β-Si3N4(0001) with 6.0 OH and 6.0 NH per nm², carrying the product of O-H* + MoO2Br2 → O-MoO2Br* + HBr, reaction MoO2Br* + H2 → MoHO2* + HBr, 1.50 nm² of surface per supercell
functional: r2SCAN+rVV10
remark: the reference surface relaxed to a lower form; the slab has a lower form
d_TS(H–Br) of the bond formed in the reaction: 1.63 Å
d_TS(Mo–H) of the bond formed in the reaction: 1.81 Å
transition-state distance of the cleaved H-H bond: 1.10 Å
Mo–Br separation at the saddle point for the bond that breaks: 2.94 Å
lower bound on the magnitude of the imaginary vibrational frequency at the transition state: 231 cm-1
zero-point energy difference between the transition state and the separated reactants: 0.08 eV

a-TiO₂ slab with 4.1 surface OH per nm², reaction O-H* + MoO2Br2 → O-MoO2Br* + HBr, 1.46 nm² of surface per supercell
functional: r2SCAN+rVV10
remark: one patch of a glass that a learned potential made
d_TS(H–Br) of the bond formed in the reaction: 1.56 Å
d_TS(Mo–O) of the bond formed in the reaction: 2.04 Å
O–H separation at the saddle point for the bond that breaks: 1.44 Å
Mo–Br separation at the saddle point for the bond that breaks: 3.53 Å
lower bound on the magnitude of the imaginary vibrational frequency at the transition state: 306 cm-1
zero-point energy difference between the transition state and the separated reactants: -0.09 eV